DFT results

| Compound | Space group | System | Functional | Remark | Anisotropic component (A∥ − A_iso)/2 of the ⁹¹Zr hyperfine tensor [MHz] |
|---|---|---|---|---|---|
| HfZrO4 | Pc | S on O's site, polar orthorhombic phase, Hf and Zr in alternate (001) planes, charge -1, spin 1/2, on the O site with 1 Hf and 2 Zr at a mean 2.11 Å, about C1 symmetry, nucleus: Zr with 6 O at 2.10 to 2.38 Å and 1 S at 2.37 Å, with the most spin | r2SCAN on HSE06 geometries | hardly checked against measurements for such a metal; the orbital term is left out, and may be large; the isotropic part lacks core polarization; in a test radical the isotropic part was over 25% off the all-electron value | 9.17 |
| m-zirconium dioxide | - | carbon replacing oxygen complexed with magnesium replacing zirconium (C_O–Mg_Zr), charge -1, spin 1/2, on the O site with 3 Zr at a mean 2.09 Å, about C1 symmetry, nucleus: Zr with 6 O at 2.05 to 2.29 Å and 1 C at 2.61 Å, 2.61 Å from the atom with the most spin | PBEsol on HSE06 geometries | this charge is never the stable one; the isotropic part lacks core polarization | -9.04 |